First-principles data

According to DFT (PBEsol), CuMoO4-III [P-1, no. 2] (remark: not the ground state; doubtful: the moment doesn't fit the electron count, so bands are partly filled on this k-mesh) has a density of states within about 0.4 eV of the Fermi energy of 0.229 states/eV per atom, a spin polarisation near the Fermi level of -15.21 % and a maximum spin magnetic moment on a single atom of 0.538 μB. According to DFT (LDA), rock-salt TaC(001) surface (film thickness 11.1 Å) has a density of states within about 0.2 eV of the Fermi energy of 0.340 states/eV per atom. According to hybrid DFT (HSE06), Hf2CN4(11-20) surface [P-3m1, no. 164] (film thickness 8.8 Å) has a specific surface energy of 1.4 J/m2. According to PBEsol+DMFT, Mn6Ge2P(10-10) surface [P-62m, no. 189] (film thickness 16.4 Å) has a largest persistent d-electron local moment in the paramagnet of 3.498 μB and a maximum equal-time d-shell moment of 3.647 μB. At the DFT (LDA) level, the V_{As}⁰ defect (site 2 of 6) in GaAl6PAs6 [R3m, no. 160] (periodic cell with 42 atoms) (remark: doubtful: the moment doesn't fit the electron count, so bands are partly filled on this k-mesh) shows a calculated largest Eg near the Fermi energy of 0.655 eV and a calculated energy separation between the highest filled and lowest empty states of 0.000 eV. According to DFT (LDA), the Sc_{V} defect in TaWV2Se8 [Imm2, no. 44] (site fraction 1/4) has a density of states within about 0.4 eV of the Fermi energy of 0.644 states/eV per atom, a total spin magnetic moment of the cell of 0.004 μB and a maximum spin magnetic moment on a single atom of 0.003 μB. At the hybrid DFT (HSE06) level, the Zr_{i}⁰ defect in Ca2ZrPd9 [P4/mmm, no. 123] (periodic cell with 24 atoms) (remark: doubtful: the cell, or its vacuum, may be too small for this result) shows a density of states within about 0.4 eV of the Fermi energy of 0.275 states/eV per atom. According to hybrid DFT (HSE06), Ti2CoIn [P-1, no. 2] has a density of states within about 0.4 eV of the Fermi energy of 0.562 states/eV per atom. According to r2SCAN+rVV10, CaNiRuGe2 [I-4m2, no. 119] has a calculated bandgap of 0.0 eV. At the rev-vdW-DF2 level, the N_{S} defect in TaSnS2Se2 [P-3m1, no. 164] (site fraction 1/8) shows a density of states within about 0.4 eV of the Fermi energy of 0.337 states/eV per atom. According to DFT (r2SCAN), HfPd2In [P4/mmm, no. 123] has a lattice parameter along the a axis of 3.367 Å, a cell parameter along the c axis of 6.390 Å, a volumetric mass density of 11.60 g/cm³, an average nearest-neighbor distance ⟨dNN⟩ of 2.831 Å and a shortest interatomic contact of 2.792 Å. According to optB88-vdW, the Ag_{Au} defect in Ca4AuGa3 [Pmm2, no. 25] (site fraction 1/4) has a density of states within about 0.4 eV of the Fermi energy of 0.670 states/eV per atom.